Simulation summary

Formula, Case, Theory, Remark, Threshold recoil energy [eV], Minimum recoil energy for ejection over the removal energy at frozen geometry
"initially bare Ru(0001), then modified (added Cl: 1.3 per nm²)", "recoil ejection of RuCl from the surface, kick along the outward normal to the group fragment of 1 Ru and 1 Cl as a whole with ligands that it shared with its neighbours, which has 9 Ru-Ru and 2 Cl-Ru bonds to the surface and whose Ru lies 1.95 Å below the highest atom, 0.76 nm² cell at 0 K", r²SCAN molecular dynamics, this method missed its lab check on differences between elements' cohesive energies; the threshold for a recoil of one of its atoms alone could be quite different, 8.61, 1.00
"rearranged form of fluorinated monoclinic HfO2(-111), with F, then modified (O replaced by 2 F: 0.8 per nm²)", "recoil ejection of HfF3 from the surface, kick along the outward normal to the group HfF3 as a whole, which has 3 Hf-F bonds to the surface and whose Hf lies 1.07 Å below the highest atom, 1.31 nm² cell at 0 K", r²SCAN molecular dynamics, "not checked against measurements; it probably comes clear as an ion, and the cost of making it neutral is counted; may be off, as the trajectory didn't conserve energy well; the threshold for a recoil of one of its atoms alone could be quite different", 9.31, 1.02